Pd3As (space group P1), Pb substituting for As, 1 in 8 by HSE12 -> density of states within about 0.4 eV of the Fermi level 0.295 states/eV per atom
TaCo2Al (space group Fm-3m), (110) surface, 8.3 Å film by HISS -> net moment 0.5 μB per atom
triclinic Mg2 Pb2 Se3 Te1 (space group P1), V(Mg) (q = 0) (next to 5 Se and 1 Te), 32-atom host supercell by HSE06 -> theoretical widest gap near the Fermi level 1.527 eV, theoretical gap between filled and empty levels 0.000 eV
tetragonal Mg5 Se4 Te1 (space group I4̄m2) by rVV10 -> bulk modulus 43 GPa
monoclinic Ba1 Nb2 O6 (space group C2/m), Baᵢ (q = 0), 27-atom supercell, elemental reference states by r2SCAN -> defect formation energy 0.5 eV
rhombohedral As2 In5 N2 P1 (space group R3m), (112̄0) facet, 7.9-Å-thick slab by HSE06 -> theoretical smallest direct gap 1.070 eV
Ta3TiC3Si (space group Cm), neutral Ti-on-Ta antisite (site 3 of 3), 24-atom cell by r2SCAN -> density of states within about 0.4 eV of the Fermi level 0.301 states/eV per atom
stibnite Sb2S3 (space group Pnma), Hf substituting for Sb (3-fold site), 1 in 16 by HSE06+D3(BJ) -> theoretical widest gap near the Fermi level 1.482 eV, theoretical gap between filled and empty levels 0.000 eV [experimental value: undoped Sb2S3 (Pnma): band gap = 1.62 eV]
Rb2K2Mg4Bi3Sb (space group I4mm) by PET-OMAD-S (machine-learned potential) -> bulk modulus 20 GPa
1T-TiSe₂, Re(Ti), 11.1% Re-doped by HSE06 (remark: doubtful) -> net spin moment of the cell 2.825 μB, largest spin moment on one atom 1.909 μB
Pb12S10TeSe (space group C2/m) by PET-OMAD-S (machine-learned potential) -> transverse speed of sound in a polycrystal 1.740 km/s, elastic Debye temperature 193.9 K
rhombohedral Ge1 In2 Mn1 O6 (space group R3) by PBEsol -> density of states within about 0.4 eV of the Fermi level 0.201 states/eV per atom, spin polarisation near the Fermi level 96.09 %, largest spin moment on one atom 4.139 μB
hexagonal Ge2 La1 Mn3 (space group P6₃/mmc), (101̄0) facet, 7.0-Å-thick slab by PBEsol (remark: doubtful) -> work function 3.4 eV
Se6 Sn2 Te1, Sn(Se) (q = 0) (next to 1 Sn and 2 Te) in a sheet, 27-atom host supercell by HISS -> theoretical widest gap near the Fermi level 1.519 eV, theoretical gap between filled and empty levels 1.519 eV
W3Ge (space group Pm-3n), neutral H interstitial, 32-atom cell by HSE12s -> density of states within about 0.4 eV of the Fermi level 0.377 states/eV per atom
cubic Au1 In1 Ni2 (space group Fm3̄m) by v2-sregTM -> density of states within about 0.4 eV of the Fermi level 0.628 states/eV per atom